First-principles data

Formula; System; Method; Remark; Result
rutile TiO2 with 1 Mg for Ti and 1 interstitial Mg in 16 formula units; lowest arrangement found, stress-free, space group Cm, the ideal rutile cell's axes a ≤ b, single domain at 0 K and fixed strain; LDA; "the same calculation in r2SCAN+rVV10 missed its lab check; the rutile cell can't hold a distortion that may lower it; undoped rutile TiO2 comes out much too soft"; "lowest principal static dielectric constant 50.2; intermediate principal value of the static permittivity tensor 73.0; largest principal static dielectric constant 85.9"
diamond-cubic Ge; interstitial Ta diffusion, path: the lowest for long-range travel, charge +2; PBEsol; the same calculation in r2SCAN missed its lab check; "lowest principal value of the elastic dipole difference, saddle point minus orientation-averaged ground state (positive = expansive) 5.3 eV; second-largest eigenvalue of the migration dipole tensor P_sad − ⟨P_gs⟩, ground state averaged over its orientations, positive sign for dilation 5.3 eV; max. principal value of the migration dipole tensor, transition state minus orientational average of the ground state (> 0 for expansion) 9.2 eV"
Hf(NEtMe)4 adsorbed on amorphous HfO2 with 6.7 OH per nm²; coverage 0.42 per nm², reacted: HfC12H33N4 (with H from the surface, on O); r2SCAN+rVV10; "not checked against measurements; one small patch, and a learned potential made the glass; other products may be lower"; ΔE_ads, reactive, from the gas phase (exothermic < 0) -2.49 eV
pair of neutral Be and Sc atoms in vacuum; b = 0 trajectory on the lowest electronic state found, as a function of relative translational energy; scalar-relativistic Hartree-Fock; not checked against measurements; "distance of closest approach r_0 at E = 1000 eV 0.2822 Å; distance of closest approach r_0 at E = 3000 eV 0.1597 Å"
gas-phase reaction ZnEtCl → ZnHCl + C2H4; -; transition-state theory on ωB97M-V//PBE0-D3(BJ); not checked against measurements; "base-10 logarithm of the high-pressure limiting rate constant (in s⁻¹) at 200 °C -11.4; base-10 logarithm of the high-pressure limiting rate constant (in s⁻¹) at 300 °C -7.1; base-10 logarithm of the high-pressure limiting rate constant (in s⁻¹) at 400 °C -4.1"
CF on bare NiSi(010), Miller indices referred to the Pnma cell with b as the short axis; 0.89 intact molecules per nm²; vdW-DF2; "the thin slab distorts; the surface is metastable, as it has a lower form; a bond of the surface opens"; shortest adsorbate–surface C–Si distance 1.88 Å
bare Mo(110) surface; "F atom (bonded to 3 Mo of the surface; one of 2 alike) of reacted MoF6 (split into F4Mo (on Mo) and 2 × F (on Mo)), coverage 0.89 × 10¹⁴ cm⁻²"; r2SCAN+rVV10; other products may be lower; "shortest F–Mo bond length to the surface 2.13 Å; d_max(F–Mo) to the surface 2.29 Å; Δz above the uppermost heavy atom of the adsorbate-free surface 1.5 Å"
OH-terminated α-Al2O3(0001) with a bridging-OH coverage of 15.3 per nm²; "reaction (O)2AlEt* + H2O → (O)2Al(OH)* + C2H6 (co-reactant's ligand exchange; following O-H* + AlEt3 → O-AlEt2* + C2H6 and then O-H* + O-AlEt2* → (O)2AlEt* + C2H6; the grafted Al is bonded to one Al, two O and one OH of the surface), slab model with a 1.37 nm² lateral cell"; ωB97M-V//r2SCAN+rVV10; not checked against measurements; "adsorption energy before reaction (negative if bound) -0.63 eV; net reaction energy including product desorption, from separated reactants to separated products -0.93 eV; reaction energy from separated reactants to separated products, best site found -1.41 eV; reaction energy ΔE, separated reactants → adsorbed products (before desorption) -1.23 eV; desorption energy of the gas-phase product 0.30 eV"